Computed values

## Ge2PtSe2S4 in Cm
r2SCAN-L results
remark: doubtful: it includes the strain energy of another functional's geometry
formation energy from the elements: -0.33 eV atom⁻¹

## GeH6K2 in Fm-3m, no. 225
mBEEF results
formation energy from the elements: -0.08 eV atom⁻¹

## calcium chromium arsenide (CaCr2As2) in P-3m1, no. 164
MS-B86bl results
remark: not the ground state
formation energy from the elements: -0.48 eV atom⁻¹

## Nb-Ru-Cu compound Nb2RuCu in Cmmm, no. 65
r2SCAN+D3(BJ) results
formation energy from the elements: -0.07 eV atom⁻¹

## ordered LaAs0.5Sb0.5 in P4/mmm, no. 123
TM results
formation energy from the elements: -1.41 eV atom⁻¹

## AsInS4 in I-4, no. 82
PBEsol results
formation energy from the elements: -0.21 eV atom⁻¹

## Mn6SSe2Te3 in Pm
MACE-MPA-0 (machine-learned potential) results
remark: not the ground state
formation energy from the elements: -0.29 eV atom⁻¹

## yttrium silicide (Y2Si3) in Imm2, no. 44
r2SCAN results
formation energy from the elements: -0.69 eV atom⁻¹